DFT results

Q: What does HSE give for a pair made of chlorine at the oxygen position and strontium at the zirconium position (Cl(O)–Sr(Zr)) in monoclinic ZrO2 (charge -2, spin 1/2, on the O site with 3 Zr at a mean 2.09 Å, about C1 symmetry, nucleus: Cl with 2 Zr at 2.45 to 2.49 Å, 2 O at 2.60 to 2.68 Å and 1 Sr at 2.74 Å, part of the defect, 2.49 Å from the atom with the most spin) (remark: the isotropic part lacks core polarization; in a test radical the isotropic part was over 25% off the all-electron value)?
A: The isotropic ³⁵Cl hyperfine coupling a is -2.31 MHz and the axial ³⁵Cl hyperfine coupling b (A∥ = a + 2b) is 0.40 MHz.

Q: What does PBEsol on HSE06 geometries give for a pair made of chlorine at the carbon position and silicon on the carbon site (Cl(C)–Si(C)) in 4H-SiC (4H polytype, charge +2, spin 1/2, on the hexagonal site of C and the quasi-cubic site of C, about Cs symmetry, nucleus: Cl with 4 Si at 2.23 to 2.54 Å, part of the defect, 2.54 Å from the atom with the most spin) (remark: the isotropic part lacks core polarization; in a test radical the isotropic part was over 25% off the all-electron value)?
A: The isotropic ³⁵Cl hyperfine coupling a is 80.4 MHz and the axial ³⁵Cl hyperfine coupling b (A∥ = a + 2b) is 1.53 MHz.